Calculated properties

Q: What does transition-state theory on RPBE with PBEsol's prefactor give for Cu/Ti(0001) (single adatom, B step, triangular microfacet) (remark: the same calculation in r2SCAN+rVV10 missed its lab check on barriers)?
A: The hopping rate per path for step descent at 25 °C is 2.8 s⁻¹, the hopping rate per path for step descent at 100 °C is 670 s⁻¹, the hopping rate per path for step descent at 250 °C is 350000 s⁻¹ and the hopping rate per path for step descent at 400 °C is 1.1e+07 s⁻¹.

Q: What does transition-state theory on RPBE with r2SCAN+rVV10's prefactor give for one Zr adatom at the A step of Re(0001), the step with a square microfacet (remark: the same calculation in r2SCAN+rVV10 missed its lab check on barriers)?
A: The hopping rate per path for step descent at 25 °C is 4.0 s⁻¹, the hopping rate per path for step descent at 100 °C is 920 s⁻¹, the hopping rate per path for step descent at 250 °C is 450000 s⁻¹ and the hopping rate per path for step descent at 400 °C is 1.4e+07 s⁻¹.

Q: What does transition-state theory on PBEsol with r2SCAN+rVV10's prefactor give for Ag/Au(111) (single adatom, B step, triangular microfacet) (remark: the same calculation in r2SCAN+rVV10 missed its lab check on barriers)?
A: The hopping rate per path for step descent at 25 °C is 5.2e+06 s⁻¹, the hopping rate per path for step descent at 100 °C is 6.6e+07 s⁻¹, the hopping rate per path for step descent at 250 °C is 1.2e+09 s⁻¹ and the hopping rate per path for step descent at 400 °C is 6e+09 s⁻¹.

Q: What does transition-state theory on r2SCAN+rVV10 give for one Zn adatom at the A step of Os(0001), the step with a square microfacet (remark: this method missed its lab check on barriers; only a scale, as the barrier is under 3 kT)?
A: The hopping rate per path for step descent at 25 °C is 3.3e+11 s⁻¹, the hopping rate per path for step descent at 100 °C is 4.7e+11 s⁻¹, the hopping rate per path for step descent at 250 °C is 6.9e+11 s⁻¹ and the hopping rate per path for step descent at 400 °C is 8.6e+11 s⁻¹.

Task: estimate the transition-state theory on PBEsol with r2SCAN+rVV10's prefactor result for a single Hf adatom at a B step (with a triangular microfacet) of Ir(111) (remark: the same calculation in r2SCAN+rVV10 missed its lab check on barriers).
Answer: hopping rate per path for step descent at 25 °C 0.0013 s⁻¹, hopping rate per path for step descent at 100 °C 1.5 s⁻¹, hopping rate per path for step descent at 250 °C 4400 s⁻¹ and hopping rate per path for step descent at 400 °C 370000 s⁻¹

Task: estimate the transition-state theory on RPBE with r2SCAN+rVV10's prefactor result for one Sb adatom at the A step of Zn(0001), the step with a square microfacet (remark: the same calculation in r2SCAN+rVV10 missed its lab check on barriers; only a scale, as the barrier is under 3 kT).
Answer: hopping rate per path for step descent at 100 °C 1.6e+11 s⁻¹, hopping rate per path for step descent at 250 °C 3.4e+11 s⁻¹ and hopping rate per path for step descent at 400 °C 5.2e+11 s⁻¹

Task: estimate the transition-state theory on RPBE with r2SCAN+rVV10's prefactor result for a single Ni adatom at an A step (with a square microfacet) of Ag(111) (remark: the same calculation in r2SCAN+rVV10 missed its lab check on barriers; functionals disagree on its spin).
Answer: hopping rate per path for step descent at 25 °C 19000 s⁻¹, hopping rate per path for step descent at 100 °C 790000 s⁻¹, hopping rate per path for step descent at 250 °C 5.6e+07 s⁻¹ and hopping rate per path for step descent at 400 °C 6e+08 s⁻¹

Q: What does transition-state theory on PBEsol give for Sn/Pt(111) (single adatom, B step, triangular microfacet) (remark: the same calculation in r2SCAN+rVV10 missed its lab check on barriers)?
A: The hopping rate per path for step descent at 25 °C is 76000 s⁻¹, the hopping rate per path for step descent at 100 °C is 2.2e+06 s⁻¹, the hopping rate per path for step descent at 250 °C is 1e+08 s⁻¹ and the hopping rate per path for step descent at 400 °C is 8.7e+08 s⁻¹.

Q: What does transition-state theory on PBEsol give for one Sn adatom at the A step of Hf(0001), the step with a square microfacet (remark: the same calculation in r2SCAN+rVV10 missed its lab check on barriers)?
A: The hopping rate per path for step descent at 25 °C is 8.6e-06 s⁻¹, the hopping rate per path for step descent at 100 °C is 0.026 s⁻¹, the hopping rate per path for step descent at 250 °C is 230 s⁻¹ and the hopping rate per path for step descent at 400 °C is 37000 s⁻¹.

Q: What does transition-state theory on RPBE with PBEsol's prefactor give for Al/Ru(0001) (single adatom, B step, triangular microfacet) (remark: the same calculation in r2SCAN+rVV10 missed its lab check on barriers)?
A: The hopping rate per path for step descent at 25 °C is 1600 s⁻¹, the hopping rate per path for step descent at 100 °C is 120000 s⁻¹, the hopping rate per path for step descent at 250 °C is 1.8e+07 s⁻¹ and the hopping rate per path for step descent at 400 °C is 2.7e+08 s⁻¹.

Task: estimate the transition-state theory on PBEsol with r2SCAN+rVV10's prefactor result for one Zn adatom at the A step of Cu(111), the step with a square microfacet (remark: the same calculation in r2SCAN+rVV10 missed its lab check on barriers).
Answer: hopping rate per path for step descent at 25 °C 2.6e+07 s⁻¹, hopping rate per path for step descent at 100 °C 2.6e+08 s⁻¹, hopping rate per path for step descent at 250 °C 3.5e+09 s⁻¹ and hopping rate per path for step descent at 400 °C 1.5e+10 s⁻¹

Task: estimate the transition-state theory on PBEsol with r2SCAN+rVV10's prefactor result for a lone aluminum adatom at an A step on Al(111) whose edge has indium in every second site (remark: the same calculation in r2SCAN+rVV10 missed its lab check on barriers; the adatom is metastable, as it's lower once it enters or rearranges the surface; the added element's arrangement is assumed).
Answer: hopping rate per path for step descent at 25 °C 310 s⁻¹, hopping rate per path for step descent at 100 °C 35000 s⁻¹, hopping rate per path for step descent at 250 °C 7.5e+06 s⁻¹ and hopping rate per path for step descent at 400 °C 1.5e+08 s⁻¹

Q: What does transition-state theory on RPBE with PBEsol's prefactor give for Mg/Pd(111) (single adatom, B step, triangular microfacet) (remark: the same calculation in r2SCAN+rVV10 missed its lab check on barriers; the slab's magnetism may be an artefact)?
A: The hopping rate per path for step descent at 25 °C is 1400 s⁻¹, the hopping rate per path for step descent at 100 °C is 100000 s⁻¹, the hopping rate per path for step descent at 250 °C is 1.5e+07 s⁻¹ and the hopping rate per path for step descent at 400 °C is 2.3e+08 s⁻¹.

Q: What does transition-state theory on PBEsol give for Au adatom at a close-packed Nb(110) step (remark: the same calculation in r2SCAN+rVV10 missed its lab check on barriers)?
A: The hopping rate per path for step descent at 25 °C is 4900 s⁻¹, the hopping rate per path for step descent at 100 °C is 220000 s⁻¹, the hopping rate per path for step descent at 250 °C is 1.8e+07 s⁻¹ and the hopping rate per path for step descent at 400 °C is 2e+08 s⁻¹.